DFT results

compound  space group  system  method  HSE06 bandgap (10% HF exchange) [eV]
K3Ni2O4  Cmcm  share: 10  HSE06 with 10% exact exchange  0.53